{"compound": "amorphous InGaZnO₄ quenched at 270 K/ps", "system": "O atom (neighbours Zn at 1.99 Å (which has 3 O), Ga at 1.99 Å (5 O), Ga at 2.05 Å (5 O), In at 2.20 Å (6 O); 2.74 Å from the defect) at an O vacancy (charge 0; the missing O was bonded to 1 Ga and 2 Zn; nearest metals Ga at 1.5 Å, Zn at 1.7 Å, Zn at 1.9 Å, Ga at 2.7 Å and Ga at 2.7 Å)", "method": "LAK with a full core hole on r²SCAN geometries", "remark": "such values missed their lab check; a learned potential made the glass; includes a lasting rearrangement of the glass", "O K-edge absorption onset shift relative to the same atom without the defect [eV]": 0.22, "ΔE_centroid (O K-edge XAS, relative to the same atom without the defect) [eV]": -0.38}
{"compound": "amorphous gallium-zinc oxide (2:1 Ga:Zn)", "system": "O atom (of a hydroxyl; neighbours Ga at 1.90 Å (which has 4 O), Zn at 2.11 Å (5 O), Zn at 2.14 Å (5 O); H at 1.000 Å; 1.0 Å from the defect) at interstitial H (charge +1; as a hydroxyl; nearest metals Ga at 2.3 Å, Zn at 2.4 Å, Ga at 2.5 Å, Ga at 2.5 Å and Zn at 2.6 Å)", "method": "LAK with a full core hole on r²SCAN geometries", "remark": "such values missed their lab check; a learned potential made the glass", "O K-edge absorption onset shift relative to the same atom without the defect [eV]": 1.92, "ΔE_centroid (O K-edge XAS, relative to the same atom without the defect) [eV]": 0.66}
{"compound": "a-InGaZnO (In:Ga:Zn = 3:2:1)", "system": "O atom (neighbours Ga at 1.90 Å (which has 5 O), Zn at 1.93 Å (4 O), Zn at 1.97 Å (5 O), In at 2.64 Å (5 O); 2.66 Å from the defect) at an O vacancy (charge +2; the missing O was bonded to 2 In, 1 Ga and 1 Zn; nearest metals In at 2.4 Å, In at 2.5 Å, Ga at 2.6 Å, Zn at 2.9 Å and Zn at 3.0 Å)", "method": "r²SCAN with half a core hole", "remark": "such values missed their lab check; a learned potential made the glass", "O K-edge absorption onset shift relative to the same atom without the defect [eV]": -0.68, "ΔE_centroid (O K-edge XAS, relative to the same atom without the defect) [eV]": -0.12}
{"compound": "a-InGaZnO (In:Ga:Zn = 5:1:3)", "system": "O atom (neighbours Zn at 1.90 Å (which has 4 O), In at 2.07 Å (5 O), In at 2.11 Å (5 O); 2.89 Å from the defect) at an O vacancy (charge +2; the missing O was bonded to 3 In and 1 Zn; nearest metals Zn at 2.1 Å, In at 2.5 Å, In at 2.6 Å, In at 2.8 Å and Zn at 3.1 Å)", "method": "r²SCAN with half a core hole", "remark": "such values missed their lab check; a learned potential made the glass; includes a lasting rearrangement of the glass", "O K-edge absorption onset shift relative to the same atom without the defect [eV]": -0.65, "ΔE_centroid (O K-edge XAS, relative to the same atom without the defect) [eV]": 0.13}
{"compound": "a-InGaZnO (In:Ga:Zn = 1:1:4)", "system": "O atom (neighbours Ga at 1.87 Å (which has 4 O), Zn at 1.94 Å (4 O), In at 2.13 Å (5 O); 2.86 Å from the defect) at an O vacancy (charge +2; the missing O was bonded to 1 In and 2 Zn; nearest metals Zn at 1.9 Å, Zn at 2.2 Å, Zn at 2.6 Å, In at 3.0 Å and In at 3.4 Å)", "method": "LAK with a full core hole on r²SCAN geometries", "remark": "such values missed their lab check; a learned potential made the glass", "O K-edge absorption onset shift relative to the same atom without the defect [eV]": -0.51, "ΔE_centroid (O K-edge XAS, relative to the same atom without the defect) [eV]": 0.03}
{"compound": "a-InGaZnO (In:Ga:Zn = 1:4:1)", "system": "O atom (neighbours Ga at 1.83 Å (which has 4 O), Ga at 1.92 Å (5 O), In at 2.12 Å (6 O); 3.65 Å from the defect) at an O vacancy (charge 0; the missing O was bonded to 1 In and 2 Ga; nearest metals In at 1.2 Å, Ga at 1.6 Å, Ga at 3.2 Å, Ga at 3.3 Å and Ga at 3.4 Å)", "method": "r²SCAN with half a core hole", "remark": "such values missed their lab check; a learned potential made the glass; includes a lasting rearrangement of the glass", "O K-edge absorption onset shift relative to the same atom without the defect [eV]": -0.47, "ΔE_centroid (O K-edge XAS, relative to the same atom without the defect) [eV]": -0.03}
{"compound": "amorphous indium-gallium oxide (1:5 In:Ga)", "system": "O atom (neighbours Ga at 1.88 Å (which has 4 O), Ga at 1.88 Å (4 O), Ga at 1.94 Å (4 O); 2.22 Å from the defect) at an O vacancy (charge +2; the missing O was bonded to 2 In and 2 Ga; nearest metals Ga at 1.7 Å, Ga at 2.2 Å, In at 2.5 Å, In at 2.9 Å and Ga at 3.1 Å)", "method": "r²SCAN with half a core hole", "remark": "such values missed their lab check; a learned potential made the glass; includes a lasting rearrangement of the glass", "O K-edge absorption onset shift relative to the same atom without the defect [eV]": 0.69, "ΔE_centroid (O K-edge XAS, relative to the same atom without the defect) [eV]": -0.06}
{"compound": "amorphous In-Zn oxide (In:Zn = 1:1)", "system": "O atom (of a hydroxyl; neighbours Zn at 1.90 Å (which has 4 O), Zn at 2.03 Å (4 O), In at 2.35 Å (5 O); H at 1.002 Å; 1.0 Å from the defect) at interstitial H (charge +1; as a hydroxyl; nearest metals Zn at 2.5 Å, Zn at 2.5 Å, In at 2.7 Å, In at 3.0 Å and In at 3.0 Å)", "method": "LAK with a full core hole on r²SCAN geometries", "remark": "such values missed their lab check; a learned potential made the glass", "O K-edge absorption onset shift relative to the same atom without the defect [eV]": 2.36, "ΔE_centroid (O K-edge XAS, relative to the same atom without the defect) [eV]": 1.11}
{"compound": "amorphous indium-zinc oxide (5:1 In:Zn)", "system": "O atom (neighbours In at 2.14 Å (which has 6 O), In at 2.16 Å (6 O), In at 2.17 Å (5 O), In at 2.21 Å (5 O); 3.04 Å from the defect) at an O vacancy (charge 0; the missing O was bonded to 3 In; nearest metals In at 2.3 Å, In at 2.3 Å, In at 2.4 Å, In at 2.8 Å and In at 3.2 Å)", "method": "LAK with a full core hole on r²SCAN geometries", "remark": "such values missed their lab check; a learned potential made the glass", "O K-edge absorption onset shift relative to the same atom without the defect [eV]": -0.41, "ΔE_centroid (O K-edge XAS, relative to the same atom without the defect) [eV]": -0.13}
{"compound": "amorphous gallium-zinc oxide (1:1 Ga:Zn)", "system": "O atom (neighbours Ga at 1.93 Å (which has 4 O), Ga at 1.94 Å (4 O), Ga at 1.97 Å (4 O), Zn at 2.20 Å (4 O); 1.89 Å from the defect) at an O vacancy (charge +2; the missing O was bonded to 2 Ga and 1 Zn; nearest metals Ga at 1.7 Å, Ga at 2.0 Å, Zn at 2.3 Å, Ga at 2.6 Å and Ga at 2.7 Å)", "method": "LAK with a full core hole on r²SCAN geometries", "remark": "such values missed their lab check; a learned potential made the glass", "O K-edge absorption onset shift relative to the same atom without the defect [eV]": 0.24, "ΔE_centroid (O K-edge XAS, relative to the same atom without the defect) [eV]": -0.41}
{"compound": "a-InGaZnO (In:Ga:Zn = 10:1:1)", "system": "O atom (neighbours Ga at 1.89 Å (which has 3 O), In at 2.14 Å (5 O), In at 2.29 Å (5 O), In at 2.29 Å (6 O); 2.27 Å from the defect) at an O vacancy (charge 0; the missing O was bonded to 2 In and 1 Ga; nearest metals Ga at 1.5 Å, In at 1.6 Å, In at 2.3 Å, In at 3.2 Å and In at 3.5 Å)", "method": "r²SCAN with a full core hole", "remark": "such values missed their lab check; a learned potential made the glass", "O K-edge absorption onset shift relative to the same atom without the defect [eV]": -0.61, "ΔE_centroid (O K-edge XAS, relative to the same atom without the defect) [eV]": -0.31}
{"compound": "amorphous In-Ga-Zn oxide (In:Ga:Zn = 2:1:3)", "system": "O atom (of a hydroxyl; neighbours Ga at 1.90 Å (which has 4 O), In at 2.61 Å (6 O); H at 0.984 Å; 0.98 Å from the defect) at interstitial H (charge +1; as a hydroxyl; nearest metals Ga at 2.4 Å, In at 2.6 Å, In at 2.7 Å, In at 2.8 Å and In at 3.1 Å)", "method": "r²SCAN with half a core hole", "remark": "such values missed their lab check; a learned potential made the glass", "O K-edge absorption onset shift relative to the same atom without the defect [eV]": 1.87, "ΔE_centroid (O K-edge XAS, relative to the same atom without the defect) [eV]": 1.46}
{"compound": "a-InGaZnO (In:Ga:Zn = 1:2:1)", "system": "O atom (neighbours Ga at 1.81 Å (which has 4 O), Zn at 1.87 Å (3 O), In at 2.08 Å (5 O); 2.71 Å from the defect) at an O vacancy (charge 0; the missing O was bonded to 1 In, 1 Ga and 1 Zn; nearest metals Ga at 1.7 Å, In at 1.8 Å, Zn at 1.9 Å, Ga at 3.7 Å and In at 4.0 Å)", "method": "r²SCAN with a full core hole", "remark": "such values missed their lab check; a learned potential made the glass", "O K-edge absorption onset shift relative to the same atom without the defect [eV]": 0.06, "ΔE_centroid (O K-edge XAS, relative to the same atom without the defect) [eV]": 0.03}
{"compound": "amorphous Ga-Zn oxide (Ga:Zn = 1:2)", "system": "O atom (neighbours Zn at 1.81 Å (which has 3 O), Ga at 1.86 Å (4 O), Zn at 1.99 Å (4 O); 2.44 Å from the defect) at an O vacancy (charge +2; the missing O was bonded to 1 Ga and 3 Zn; nearest metals Ga at 2.1 Å, Zn at 2.4 Å, Zn at 2.4 Å, Zn at 2.6 Å and Zn at 3.3 Å)", "method": "r²SCAN with half a core hole", "remark": "such values missed their lab check; a learned potential made the glass; includes a lasting rearrangement of the glass", "O K-edge absorption onset shift relative to the same atom without the defect [eV]": -0.98, "ΔE_centroid (O K-edge XAS, relative to the same atom without the defect) [eV]": -0.08}
{"compound": "amorphous gallium-zinc oxide (1:5 Ga:Zn)", "system": "O atom (neighbours Ga at 1.88 Å (which has 4 O), Zn at 1.93 Å (4 O), Zn at 2.09 Å (4 O), Zn at 2.10 Å (4 O); 1.54 Å from the defect) at an O vacancy (charge +2; the missing O was bonded to 1 Ga and 3 Zn; nearest metals Zn at 1.8 Å, Zn at 2.1 Å, Zn at 2.3 Å, Ga at 2.5 Å and Zn at 3.2 Å)", "method": "LAK with a full core hole on r²SCAN geometries", "remark": "such values missed their lab check; a learned potential made the glass", "O K-edge absorption onset shift relative to the same atom without the defect [eV]": 0.20, "ΔE_centroid (O K-edge XAS, relative to the same atom without the defect) [eV]": -0.02}
{"compound": "amorphous indium-zinc oxide (1:2 In:Zn)", "system": "O atom (of a hydroxyl; neighbours Zn at 1.92 Å (which has 4 O), Zn at 2.02 Å (4 O), In at 2.34 Å (6 O); H at 1.031 Å; 1.03 Å from the defect) at interstitial H (charge +1; as a hydroxyl; nearest metals Zn at 2.3 Å, Zn at 2.4 Å, Zn at 2.5 Å, In at 2.6 Å and Zn at 2.7 Å)", "method": "r²SCAN with half a core hole", "remark": "such values missed their lab check; a learned potential made the glass; includes a lasting rearrangement of the glass", "O K-edge absorption onset shift relative to the same atom without the defect [eV]": 1.73, "ΔE_centroid (O K-edge XAS, relative to the same atom without the defect) [eV]": 1.58}
{"compound": "amorphous indium-gallium oxide (2:1 In:Ga)", "system": "O atom (neighbours In at 2.02 Å (which has 5 O), In at 2.05 Å (5 O), In at 2.19 Å (6 O); 2.14 Å from the defect) at an O vacancy (charge +2; the missing O was bonded to 4 In; nearest metals In at 2.3 Å, In at 2.3 Å, In at 2.5 Å, In at 2.7 Å and Ga at 3.8 Å)", "method": "LAK with a full core hole on r²SCAN geometries", "remark": "such values missed their lab check; a learned potential made the glass", "O K-edge absorption onset shift relative to the same atom without the defect [eV]": -0.97, "ΔE_centroid (O K-edge XAS, relative to the same atom without the defect) [eV]": -0.13}
{"compound": "amorphous In-Zn oxide (In:Zn = 2:1)", "system": "O atom (of a hydroxyl; neighbours Zn at 2.12 Å (which has 4 O), In at 2.13 Å (5 O), In at 2.25 Å (6 O); H at 1.023 Å; 1.02 Å from the defect) at interstitial H (charge +1; as a hydroxyl; nearest metals In at 2.6 Å, In at 2.7 Å, In at 2.7 Å, Zn at 2.8 Å and In at 2.9 Å)", "method": "LAK with a full core hole on r²SCAN geometries", "remark": "such values missed their lab check; a learned potential made the glass; includes a lasting rearrangement of the glass", "O K-edge absorption onset shift relative to the same atom without the defect [eV]": 1.51, "ΔE_centroid (O K-edge XAS, relative to the same atom without the defect) [eV]": 1.17}
{"compound": "amorphous In-Ga-Zn oxide (In:Ga:Zn = 3:1:2)", "system": "O atom (of a hydroxyl; neighbours In at 2.08 Å (which has 6 O), In at 2.13 Å (6 O), Zn at 2.15 Å (5 O); H at 1.005 Å; 1.01 Å from the defect) at interstitial H (charge +1; as a hydroxyl; nearest metals In at 2.5 Å, Ga at 2.5 Å, In at 2.6 Å, In at 2.7 Å and Zn at 2.8 Å)", "method": "r²SCAN with a full core hole", "remark": "such values missed their lab check; a learned potential made the glass", "O K-edge absorption onset shift relative to the same atom without the defect [eV]": 2.04, "ΔE_centroid (O K-edge XAS, relative to the same atom without the defect) [eV]": 1.17}
{"compound": "amorphous gallium-zinc oxide (5:1 Ga:Zn)", "system": "O atom (neighbours Ga at 1.87 Å (which has 4 O), Ga at 1.87 Å (4 O), Zn at 1.97 Å (4 O); 2.53 Å from the defect) at an O vacancy (charge 0; the missing O was bonded to 2 Ga and 1 Zn; nearest metals Ga at 1.4 Å, Ga at 1.6 Å, Zn at 2.3 Å, Ga at 2.8 Å and Ga at 3.2 Å)", "method": "r²SCAN with half a core hole", "remark": "such values missed their lab check; a learned potential made the glass", "O K-edge absorption onset shift relative to the same atom without the defect [eV]": 0.09, "ΔE_centroid (O K-edge XAS, relative to the same atom without the defect) [eV]": -0.31}
{"compound": "amorphous indium-gallium oxide (3:1 In:Ga)", "system": "O atom (neighbours In at 2.06 Å (which has 5 O), In at 2.14 Å (5 O), In at 2.36 Å (6 O), In at 2.42 Å (6 O); 3.62 Å from the defect) at an O vacancy (charge +2; the missing O was bonded to 4 In; nearest metals In at 2.1 Å, In at 2.2 Å, In at 2.4 Å, In at 2.6 Å and In at 3.5 Å)", "method": "LAK with a full core hole on r²SCAN geometries", "remark": "such values missed their lab check; a learned potential made the glass; the structure isn't a minimum in HSE06", "O K-edge absorption onset shift relative to the same atom without the defect [eV]": -0.09, "ΔE_centroid (O K-edge XAS, relative to the same atom without the defect) [eV]": -0.24}
{"compound": "amorphous indium-gallium oxide (1:2 In:Ga)", "system": "O atom (of a hydroxyl; neighbours Ga at 1.91 Å (which has 4 O), In at 2.29 Å (6 O), In at 2.33 Å (6 O); H at 0.991 Å; 0.99 Å from the defect) at interstitial H (charge +1; as a hydroxyl; nearest metals Ga at 2.4 Å, Ga at 2.5 Å, In at 2.5 Å, Ga at 2.6 Å and In at 2.8 Å)", "method": "r²SCAN with half a core hole", "remark": "such values missed their lab check; a learned potential made the glass", "O K-edge absorption onset shift relative to the same atom without the defect [eV]": 2.16, "ΔE_centroid (O K-edge XAS, relative to the same atom without the defect) [eV]": 1.34}
{"compound": "amorphous indium-gallium oxide (1:1 In:Ga)", "system": "O atom (of those within 4 Å) whose 1s level changes most at an O vacancy (charge 0)", "method": "r²SCAN with a full core hole", "remark": "such values missed their lab check; a learned potential made the glass; some sites may ionize in a larger cell; some sites aren't minima in HSE06; some sites include a lasting rearrangement of the glass", "O K-edge XAS onset shift versus the same atom in the defect-free cell, averaged over 5 sites with 3 Ga neighbours [eV]": -0.23, "O K-edge onset shift relative to the same atom without the defect, averaged over the 11 sites bonded to 2 In and 1 Ga [eV]": -0.42, "O K-edge onset shift relative to the same atom without the defect, averaged over the 3 sites bonded to 2 In and 2 Ga [eV]": -0.49, "O K-edge XAS onset shift versus the same atom in the defect-free cell, averaged over 3 sites with 3 In neighbours [eV]": -0.25, "O K-edge onset shift relative to the same atom without the defect, averaged over the 3 sites bonded to 3 In and 1 Ga [eV]": -0.30, "O K-edge onset shift relative to the same atom without the defect, averaged over the 5 sites bonded to 1 In and 2 Ga [eV]": -0.09}
{"compound": "amorphous indium-zinc oxide (1:3 In:Zn)", "system": "O atom (neighbours Zn at 1.91 Å (which has 3 O), In at 2.11 Å (6 O), Zn at 2.13 Å (4 O), Zn at 2.18 Å (4 O); 2.73 Å from the defect) at an O vacancy (charge +2; the missing O was bonded to 4 Zn; nearest metals Zn at 1.5 Å, Zn at 1.9 Å, Zn at 2.8 Å, Zn at 2.9 Å and Zn at 3.0 Å)", "method": "r²SCAN with half a core hole", "remark": "such values missed their lab check; a learned potential made the glass; includes a lasting rearrangement of the glass", "O K-edge absorption onset shift relative to the same atom without the defect [eV]": 0.41, "ΔE_centroid (O K-edge XAS, relative to the same atom without the defect) [eV]": -0.30}